Simulation summary

Compound; Space group; Case; Theory; Remark; Result
SnSiP3; No. 62; -; r2SCAN + spin-orbit coupling; The undoped crystal's own electrons and holes change the coefficient by 10 μV/K or more up to 10²¹ per cm³ at 300 K, up to 10²¹ at 600 K and up to 10²¹ at 900 K, and the second set's often at heavier doping and lower temperature too. Those values, of which some even have their sign reversed, hang on the overlap, and on giving electrons and holes the same relaxation time. r2SCAN can close a real gap. HSE06 gives these bands no gap; "relaxation-time-normalized electrical conductivity of the undoped crystal at 300 K 190 ×10¹⁸ per Ω m s; relaxation-time-normalized electrical conductivity of the undoped crystal at 600 K 190 ×10¹⁸ per Ω m s; relaxation-time-normalized electrical conductivity of the undoped crystal at 900 K 190 ×10¹⁸ per Ω m s"
Cs3Sr2USe6; No. 12; at T = 600 K; r2SCAN+rVV10; -; "phonon frequency below which 50% of the heat is carried 29 cm⁻¹; phonon frequency below which 90% of the heat is carried 88 cm⁻¹"
BaLaAgTe2S; No. 63; at T = 600 K; r2SCAN+rVV10; -; "median phonon MFP for thermal transport 14 nm; thermal-conductivity-weighted median phonon group velocity 1.8 km/s; median τ_ph (heat carriers) 7.5 ps"
MgIn3; Pm-3m; -; r2SCAN meta-GGA; -; ΔE_f -0.1 eV/atom
Cs2Cd(SeO3)2; R-3m; at 300 K; r2SCAN meta-GGA; -; "median phonon MFP for thermal transport 9.3 nm; thermal-conductivity-weighted median phonon group velocity 1.7 km/s; median τ_ph (heat carriers) 5.7 ps"
Li2MgPb; Fm-3m; electrons; r2SCAN + spin-orbit coupling; The undoped crystal's own electrons and holes change the coefficient by 10 μV/K or more up to 10²¹ per cm³ at 300 K, up to 10²¹ at 600 K and up to 10²¹ at 900 K, and the second set's often at heavier doping and lower temperature too. Those values, of which some even have their sign reversed, hang on the overlap, and on giving electrons and holes the same relaxation time. r2SCAN can close a real gap. HSE06 gives these bands no gap; "Seebeck coefficient at 600 K and a carrier concentration of 1e+18 cm⁻³ 3 uV/K; Seebeck coefficient at 600 K and a carrier concentration of 1e+19 cm⁻³ 3 uV/K; Seebeck coefficient at 600 K and a carrier concentration of 1e+20 cm⁻³ 3 uV/K; Seebeck coefficient at 600 K and a carrier concentration of 1e+21 cm⁻³ 2 uV/K"
Mg3Nb6O11; No. 164; -; r2SCAN meta-GGA; -; "optical dielectric constant 6.81; vibrational part of the static dielectric constant 6.13; refractive index 2.61; linear birefringence 0.552; reflectivity below the band gap 0.199; clamped-ion polarisability 37.2 Å³ per formula unit"
Sr6Y2Al4O15; No. 5; -; r2SCAN meta-GGA; -; "optical dielectric constant 3.27; vibrational part of the static dielectric constant 13.4; refractive index 1.81; linear birefringence 0.019; reflectivity below the band gap 0.083; clamped-ion polarisability 39.9 Å³ per formula unit"
Hf2Al; No. 140; -; PBEsol + spin-orbit coupling; -; room-temperature resistivity 54 micro-ohm cm
K2Zn3O4; C2/c; -; r2SCAN meta-GGA; -; "wavenumber of the most intense infrared band 377 cm⁻¹; band strength A of the most intense IR absorption 570 km/mol; sum of IR intensities 3911 km/mol; ω_LO,max 611 cm⁻¹"
Ag2CuVTe4; No. 111; -; r2SCAN + spin-orbit coupling; The undoped crystal's own electrons and holes change the coefficient by 10 μV/K or more up to 10¹⁸ per cm³ at 600 K and up to 10¹⁹ at 900 K, and the second set's often at heavier doping and lower temperature too. Those values hang on the gap, and on giving electrons and holes the same relaxation time. r2SCAN usually makes a gap too narrow; "Seebeck coefficient S (undoped, DOS scattering, 300 K) 939 uV/K; Seebeck coefficient S (undoped, DOS scattering, 600 K) 471 uV/K; Seebeck coefficient S (undoped, DOS scattering, 900 K) 320 uV/K"
YAg2F5; No. 62; -; r2SCAN meta-GGA; -; "high-frequency edge of the phonon DOS 461 cm⁻¹; highest longitudinal-optic mode frequency at the Brillouin zone centre 461 cm⁻¹; arithmetic mean of the phonon frequencies 198 cm⁻¹; equivalent Debye temperature for the first phonon frequency moment 381 K; largest frequency gap in the phonon band structure 0 cm⁻¹; zero-point energy 36.9 meV/atom"